Task: estimate the rev-vdW-DF2 result for Mn₄SeTe₃ (P4mm) (remark: not the ground state).
Answer: theoretical energy band gap 0.0 eV

Task: estimate the DFT (LDA) result for HfZr3O8 (C222) (+3% biaxial strain in the (100) plane).
Answer: lattice constant a 5.392 Å, cell length b 10.87 Å, c 5.781 Å, calculated density 5.688 g/cm3, mean nearest-neighbour distance 2.051 Å and minimum distance from Zr to its nearest neighbors 2.057 Å

Task: estimate the DFT-PBEsol result for Cd₂S₃SeSn₂ (Pm).
Answer: theoretical energy band gap 0.0 eV

Q: What does DFT (LDA) give for Al₆AsN₃P₂ (P31m)?
A: The heat of formation is -0.8 eV per atom.